When a surface O atom (bonded to 3 Hf, and to Si of the adsorbate; 1.4 Å below the adsorbate-free surface's top heavy atom) beside intact adsorbed SiH3(NMe2) on hydroxylated monoclinic HfO2(-111) surface (2.3 terminal OH/nm², 2.3 bridging OH/nm²) (coverage 0.76 per nm²) is calculated with r2SCAN ΔSCF on r2SCAN+rVV10 geometries (remark: its lab check passed, but had no case like this), the BE(O 1s) relative to E_vac of the surface prior to adsorption (single-line experimental calibration) is 535.69 eV, the XPS chemical shift of O 1s from the substrate component is 0.49 eV, the initial-state component of the O 1s binding energy shift with respect to the substrate line is 0.15 eV and the ΔBE_final(O 1s) vs. substrate peak is 0.34 eV. We ran optB86b-vdW on r2SCAN geometries on nickel diffusion via vacancies in RhAl (rhodium aluminide) [Pm-3m, No. 221] (on Rh's site, paired with a vacancy of Rh) (remark: the same calculation in r2SCAN missed its lab check; an upper bound) and found that its diffusion activation energy at constant vacancy concentration is 3.21 eV. When an O atom (bonded to 3 Ga; 2.90 Å from the defect) at an O vacancy holding one H (charge +1; as H on metal; the missing O was bonded to 1 In, 1 Ga and 1 Zn; nearest metals Ga at 2.1 Å, Zn at 2.1 Å, In at 2.7 Å, Ga at 2.7 Å and Zn at 3.1 Å) in amorphous In-Ga-Zn oxide (In:Ga:Zn = 1:4:1) is calculated with HSE06 on r2SCAN geometries (remark: such values missed their lab check; a learned potential made the glass; the sign means little, as η is near 1), the NQCC C_Q for ¹⁷O is 4.22 MHz. When an In atom (with a share of the trapped electrons; neighbours O at 2.17, 2.27, 2.27 and 2.40 Å; H at 1.91 Å; nearest metal Ga at 2.82 Å; 1.77 Å from the defect) at an O vacancy holding one H (charge -1; as H on metal; the missing O was bonded to 1 In, 1 Ga and 1 Zn; nearest metals In at 1.8 Å, Zn at 2.1 Å, Ga at 2.3 Å, In at 3.2 Å and In at 3.3 Å) in In-Ga-Zn oxide (amorphous, 2:3:1 metal atomic ratio) is calculated with LAK ΔSCF on r2SCAN geometries (remark: not checked against measurements; a learned potential made the glass; it may ionize in a larger cell; metals trap two of the electrons, and in HSE06 such forms are almost never as stable as charge +1; includes a lasting rearrangement of the glass; without the cell's charged background, about 0.2 eV higher per unit of positive charge), the XPS chemical shift ΔE_b of the In 3d level relative to its mean in the defect-free film is -0.03 eV. When H transfer to the surface (SiH3CH3* → SiH2CH3* + H*) on the Si-terminated (112) slab of tetragonal WSi2 with a preadsorbed Cl layer of 8.0 atoms nm⁻² (1.24 nm² cell) is calculated with harmonic transition-state theory on r2SCAN+rVV10//rev-vdW-DF2 (remark: the same calculation in rev-vdW-DF2 missed its lab check on clean surfaces' barriers; the surface itself rearranges; the layer rearranges into a higher form than its reference, and a lower one may exist; the layer rearranges into a lower form than its reference; the layer has a lower arrangement that the search missed; counts from the reactant's rearranged layer; the top may be too high, as its layer is in a higher form than the reactant's; may include a further rebuilding of the surface), the log10 of the reverse rate coefficient in s⁻¹ per surface site at 300 °C, for unit coverages of the reacting species is -2.2. When GaAlAs2 (space group P-4m2) in which C replaces 3.12% of the As atoms (6.8×10²⁰ cm⁻³) (ordered alloy, periodic array of neutral dopants, at the undoped r2SCAN lattice, no spin-orbit coupling) is calculated with r²SCAN (remark: not checked against measurements), the M_rms·V_cell for dopant scattering of holes (q = 0.55 Å⁻¹, states 0.21 eV from E_v) is 53 eV Å³. We ran LC-ωPBE-D3(BJ)/SMD//B3LYP-D4 on the reaction of the HF2⁻ anion with Ge(OH)–OGeOH (model compound for GeO) that cleaves the Ge–O linkage in water (3 further explicit waters, etchant at 1 mol/L, associative path) (remark: this method missed its lab check; the change with temperature is unreliable) and found that its log10 of the Eyring rate constant per bond (s⁻¹) at 80 °C and 1 M etchant is 4.7. When BH2I(ads) → BH2(ads) + I(ads) on the Mo(111) surface is calculated with optB88-vdW//rev-vdW-DF2 (remark: the same calculation in rev-vdW-DF2 missed its lab check; no saddle was found on the path), the top of the proposed energy profile, referenced to the adsorbed reactant is 0.03 eV. When interstitial Ni in amorphous Y2O3 (charge -1, mean over cells' lowest sites) is calculated with r²SCAN (remark: this method missed its lab check; a learned potential made the glass; charge or spin leaves the guest in some cells), the shortest interatomic distance from Ni is 1.87 Å. We ran ωB97M-V/SMD//B3LYP-D4 on the fourth transition state in the aqueous cleavage of the Si-O bond of Si(NH2)3-OSiH3 (a cluster model of silicon oxynitride) by HO2⁻ (keeping its O-O bond) (3 further explicit waters, etchant at 1 mol/L, associative path; at this point: Si-O breaks) and found that its Wiberg bond order between the central Si and the leaving O is 0.16, its central Si atomic charge (IAO) is 1.72 e and its IAO-derived partial atomic charge on the O being displaced is -1.04 e. When the Si–N bond-breaking reaction of Si(NH2)2(OH)-N(SiH3)2 (a cluster representing silicon nitride) with HF and H3PO4 in water (3 further explicit waters, etchant at 1 mol/L, its parts already together, associative path) is calculated with ωB97M-V/SMD//B3LYP-D4 (remark: this method missed its lab check), the electronic energy ΔE of the third reaction intermediate (adduct) measured from the separated reactants is -192.4 kJ/mol, the E_elec rel. to isolated reactants (TS4, Si-O breaking) is -135.1 kJ/mol, the electronic energy ΔE of the fourth reaction intermediate (adduct) referenced to infinitely separated reactants is -155.1 kJ/mol, the electronic energy of the fifth transition state relative to the separated reactants (Si-O forms) is -137.8 kJ/mol, the electronic energy of adduct intermediate I5 measured from the separated-reactant limit is -168.3 kJ/mol and the electronic energy of the sixth transition state relative to the separated reactants (2 H transfers) is -131.7 kJ/mol. When an O atom (bonded to 2 In and 2 Zn; 2.97 Å from the defect) at an O vacancy holding two H (charge +2; as one H on metal and a hydroxyl; the missing O was bonded to 4 Zn; nearest metals Zn at 1.9 Å, Zn at 2.0 Å, Zn at 2.2 Å, Zn at 2.4 Å and Zn at 2.7 Å) in amorphous ternary oxide containing indium and zinc in a mole ratio of 1 to 5 is calculated with LAK on r2SCAN geometries (remark: such values missed their lab check; a learned potential made the glass), the NQCC C_Q for ¹⁷O is 2.57 MHz. When the aluminum-zirconium pair (Al_{Y}–Zr_{Y}) in cubic yttrium sesquioxide [Ia-3, No. 206] (charge -1, on the Y site with 6 O at 2.25 to 2.33 Å) is calculated with r²SCAN (remark: such values missed their lab check), the initial-state O 1s BE shift vs. pristine bulk (one atom, 1.1 Å from defect center) is 0.20 eV, the initial-state O 1s BE shift vs. pristine bulk (one atom, 2.0 Å from defect center) is -0.19 eV, the initial-state O 1s BE shift vs. pristine bulk (one atom, 2.4 Å from defect center) is -0.08 eV, the initial-state O 1s BE shift vs. pristine bulk (one atom, 2.8 Å from defect center) is -0.05 eV, the initial-state O 1s BE shift vs. pristine bulk (one atom, 3.1 Å from defect center) is -0.98 eV and the initial-state O 1s BE shift vs. pristine bulk (one atom, 3.2 Å from defect center) is 0.17 eV. When the reaction Ru(cymene)(chd)* + O* → Ru(cyclo[CH2CHCHCHCHCH])(cymene)* + OH* on Ru(0001) precovered with 7.5 O per nm² (1.59 nm² cell, chd: 1,3-cyclohexadiene, cymene: p-cymene) is calculated with rev-vdW-DF2 (remark: this method missed its lab check on clean surfaces' barriers; it binds differently on the clean surface; the clean surface's cell may differ in width), the transition-state energy relative to that on the clean surface, both referenced to the gas phase is 0.01 eV. We ran HSE06 on a Ge dangling bond (backed by two O and one Ge) with P in place of the Ge near the interface of GeO2 on Ge(001) (model 2) (1.2 Å into the amorphous GeO2 from interface 1) (remark: one site in one model; not checked against measurements) and found that its passivation reaction energy (negative if exothermic) exchanging atoms with black P and Ge (Fermi level at mid-gap of Ge) is -0.92 eV. We ran PBEsol on HSE06 geometries on Ti on Hf's site next to a vacancy of O in HfSiO4 [I41/amd] (charge -1, spin 1/2, about Cs symmetry, nucleus: O with 1 Si at 1.68 Å and 2 Hf at 2.13 to 2.21 Å, 4.47 Å from the atom with the most spin) and found that its ¹⁷O Fermi contact term is 3.13 MHz, its ¹⁷O dipolar hyperfine coupling T (A∥ = a_iso + 2T) is 0.51 MHz, its ¹⁷O quadrupolar coupling constant C_Q is -2.38 MHz and its Voronoi spin population of the atom is -0.004 electrons. We ran r²SCAN on the carbon-titanium pair (C_{O}–Ti_{Zr}) in monoclinic zirconium(IV) oxide (charge +2, on the O site with 3 Zr at 2.05 to 2.16 Å) (remark: such values missed their lab check) and found that its initial-state O 1s core-level binding-energy shift relative to the perfect crystal (single atom 3.3 Å from the defect center, lower value of the 2 inequivalent sites at that distance) is 0.29 eV, its O 1s BE shift vs. defect-free bulk in the initial-state approximation (single atom 3.3 Å from the defect centre, higher-valued of 2 environments at this distance) is 0.40 eV, its initial-state O 1s core-level binding-energy shift relative to the perfect crystal (single atom 3.4 Å from the defect center, lower value of the 2 inequivalent sites at that distance) is 0.34 eV, its O 1s BE shift vs. defect-free bulk in the initial-state approximation (single atom 3.4 Å from the defect centre, higher-valued of 2 environments at this distance) is 0.43 eV, its initial-state O 1s BE shift vs. pristine bulk (one atom, 3.5 Å from defect center) is 0.34 eV and its initial-state O 1s BE shift vs. pristine bulk (one atom, 4.2 Å from defect center) is 0.61 eV. When a Zn atom (neighbours O at 1.93, 1.97 and 2.04 Å; H at 1.71 Å; nearest metal Zn at 2.93 Å; 1.71 Å from the defect) at an O vacancy holding one H (charge -1; as H on metal; the missing O was bonded to 4 Zn; nearest metals Zn at 1.8 Å, Zn at 1.9 Å, Zn at 2.1 Å, Zn at 2.1 Å and Ga at 3.5 Å) in In-Ga-Zn oxide (amorphous, 5:1:6 metal atomic ratio) is calculated with LAK on r2SCAN geometries (remark: such values missed their lab check; a learned potential made the glass; it may ionize in a larger cell; metals trap two of the electrons, and in HSE06 such forms are almost never as stable as charge +1), the C_Q (e²qQ/h) of ⁶⁷Zn is -11.4 MHz and the quadrupolar asymmetry is 0.79. We ran harmonic transition-state theory on r2SCAN+rVV10//rev-vdW-DF2 on the reaction Cu(dmap)2* → Cu(dmap)* + dmap* on Al-terminated θ-CuAl2(001) precovered with 10.9 O per nm² (1.83 nm² cell, dmap: 1-dimethylamino-2-propoxide) (remark: the same calculation in rev-vdW-DF2 missed its lab check on clean surfaces' barriers; the layer has a lower arrangement that the search missed; the surface itself rearranges; the layer rearranges into a higher form than its reference, and a lower one may exist) and found that its log10 of the reactive sticking probability at 300 °C, assuming no blocking by the layer is 0.0. We ran RPBE on r2SCAN geometries on scandium diffusion via vacancies in NbB2 (niobium diboride) [P6/mmm, No. 191] (on Nb's site, paired with a vacancy of Nb) (remark: not checked against measurements) and found that its solute–vacancy binding energy (positive = attractive) is 0.02 eV. When Nb3Al (triniobium aluminide) [Pm-3n, No. 223] is calculated with RPBE on rescaled r2SCAN geometries (remark: not checked against measurements), the bulk Sharvin conductance per unit area in the [100] direction at room temperature is 0.961 ×10¹⁵ S/m². When a free-standing 1.14 nm thick (110) film of Cu [Fm-3m] (9 atomic layers, with 5.5 N atoms/nm² adsorbed in an ordered layer on the top face) is calculated with r²SCAN (remark: the adsorbed layer is unstable against desorbing as molecules), the electronic density of states D(E_F) per atom of the conducting material is 0.354 states/(eV atom). When the elementary step acac* + H2O2* -> Hacac* + OOH* on the Pt(111) surface (Hacac: acetylacetone (enol), acac: acetylacetonate) is calculated with r2SCAN+rVV10//rev-vdW-DF2 (remark: the same calculation in rev-vdW-DF2 missed its lab check; a lower minimum lies just before the saddle; the top lies below the separated reactants or products), the E_act vs. separately adsorbed reactants is -0.18 eV. We ran PBEsol on r2SCAN geometries on a tin-for-titanium substitution (Sn_{Ti}) in intermetallic RuTi [Pm-3m, No. 221] (rich limits set by the pure elements or spontaneous vacancies, ignoring other compounds) (remark: not checked against measurements) and found that its solution energy of Sn under Ru-rich conditions, relative to bulk Sn is -0.62 eV and its solution energy of Sn under Ti-rich conditions, relative to bulk Sn is 0.89 eV.